formula, system, theory, smallest bond length r(Mo–O) to a ligand carboxyl group [Å], longest bonded Mo–O(carboxy) distance [Å], Mo–O(oxido) bond length [Å]
[MoO₂(C₂HO₄)₂(C₂H₂O₄)] species in an aqueous medium, "distorted octahedral, singlet, ligand bound by 4 carboxyl O, protonated at carboxyl O ×4; ligand, in any protonation state: oxalate", B3LYP-D4/C-PCM with no outer waters, 1.962, 2.349, 1.686